Computed values

When MoRh2Si [P4/mmm] is calculated with LDA, the electronic DOS in a window of about ±0.4 eV centered on the Fermi energy is 0.640 states/eV per atom.
We ran SOGGA on CaZn2Ga2 [Fmmm] and found that its electronic DOS in a window of about ±0.4 eV centered on the Fermi energy is 0.340 states/eV per atom.
When HfTi2Ir9 [P-3m1] is calculated with vdW-DF-C09, the electronic DOS in a window of about ±0.4 eV centered on the Fermi energy is 0.704 states/eV per atom.
We ran mBEEF on CuAl4Si [I4_1/amd] and found that its electronic DOS in a window of about ±0.4 eV centered on the Fermi energy is 0.294 states/eV per atom.
We ran AM05 on Rh8CoNi [P2/m] and found that its electronic DOS in a window of about ±0.4 eV centered on the Fermi energy is 1.389 states/eV per atom, its degree of spin polarisation around E_F is -8.23 % and its maximum atom-resolved spin moment is 1.745 μB.
When FePb2 [Fmmm] is calculated with r²SCAN, the electronic DOS in a window of about ±0.4 eV centered on the Fermi energy is 0.654 states/eV per atom, the maximum phonon frequency at Γ (simulation cell) is 151.3 cm^-1 and the maximum atom-resolved spin moment is 3.002 μB.
We ran BLYP on Ni10SnSi [C2/m] and found that its electronic DOS in a window of about ±0.4 eV centered on the Fermi energy is 1.277 states/eV per atom, its degree of spin polarisation around E_F is -11.57 % and its maximum atom-resolved spin moment is 0.123 μB.
When CrRh2 [C2/m] is calculated with r²SCAN, the electronic DOS in a window of about ±0.4 eV centered on the Fermi energy is 1.078 states/eV per atom and the maximum atom-resolved spin moment is 2.756 μB.
When HfZrV2Sn2 [Cmcm] is calculated with AM05, the electronic DOS in a window of about ±0.4 eV centered on the Fermi energy is 0.732 states/eV per atom.
When VMo2AlC2 [P63/mmc] is calculated with LDA, the electronic DOS in a window of about ±0.4 eV centered on the Fermi energy is 0.647 states/eV per atom.
When BaZnF5 [C2/c] is calculated with MS-PBEl, the electronic DOS in a window of about ±0.4 eV centered on the Fermi energy is 0.590 states/eV per atom.
We ran BLYP on VCrRu2 [P4/mmm] and found that its electronic DOS in a window of about ±0.4 eV centered on the Fermi energy is 1.319 states/eV per atom, its degree of spin polarisation around E_F is 50.23 % and its maximum atom-resolved spin moment is 2.387 μB.
When Sn2Pt2S2Te5Se [Cm] is calculated with HSE, the electronic DOS in a window of about ±0.4 eV centered on the Fermi energy is 0.186 states/eV per atom.
We ran r²SCAN on BaMgPdZn [Cm] and found that its electronic DOS in a window of about ±0.4 eV centered on the Fermi energy is 0.528 states/eV per atom.
When InTa3B8 [P6/mmm] is calculated with HISS+SOC, the electronic DOS in a window of about ±0.4 eV centered on the Fermi energy is 0.225 states/eV per atom.
When SrCaY2Au4Zn4 [C2/m] (under biaxial strain of +2.4% in the (001) plane) is calculated with r²SCAN (remark: doubtful: the average over energy may be far from the value at the Fermi level itself, and can even change the other way), the electronic DOS in a window of about ±0.4 eV centered on the Fermi energy is 0.583 states/eV per atom.
We ran r²SCAN on In3SeS [P2/m] and found that its electronic DOS in a window of about ±0.4 eV centered on the Fermi energy is 0.202 states/eV per atom, its maximum phonon frequency at Γ (simulation cell) is 211.7 cm^-1 and its ΔH_mix relative to In3Se2 (R-3m) and In3S2 (R-3m) is 5.164 meV/atom.
When NbRu [Cmmm] is calculated with HSE, the electronic DOS in a window of about ±0.4 eV centered on the Fermi energy is 0.709 states/eV per atom and the maximum phonon frequency at Γ (simulation cell) is 244.5 cm^-1.
We ran r²SCAN on HfTa2C2 [Immm] and found that its electronic DOS in a window of about ±0.4 eV centered on the Fermi energy is 0.293 states/eV per atom and its maximum phonon frequency at Γ (simulation cell) is 713.6 cm^-1.
When Ta3C2S [P6_3/mmc] is calculated with MS1, the electronic DOS in a window of about ±0.4 eV centered on the Fermi energy is 0.319 states/eV per atom.
We ran r²SCAN on NiGe [Pm-3m] and found that its electronic DOS in a window of about ±0.4 eV centered on the Fermi energy is 0.463 states/eV per atom and its maximum phonon frequency at Γ (simulation cell) is 202.9 cm^-1.
We ran LDA on LaCr2Ge2C [P4/mmm] and found that its electronic DOS in a window of about ±0.4 eV centered on the Fermi energy is 0.645 states/eV per atom, its degree of spin polarisation around E_F is 6.24 % and its maximum atom-resolved spin moment is 1.687 μB.
When FeNi5Zn2C2 [I4/mmm] is calculated with r²SCAN, the electronic DOS in a window of about ±0.4 eV centered on the Fermi energy is 0.599 states/eV per atom, the maximum phonon frequency at Γ (simulation cell) is 827.0 cm^-1 and the ΔH_mix relative to Fe3ZnC (Pm-3m) and Ni3ZnC (Pm-3m) is 30.04 meV/atom.
We ran HSE on AuNi2 [I4/mmm] (remark: doubtful: the cell isn't fully relaxed) and found that its electronic DOS in a window of about ±0.4 eV centered on the Fermi energy is 0.312 states/eV per atom, its degree of spin polarisation around E_F is -32.03 % and its maximum atom-resolved spin moment is 0.996 μB.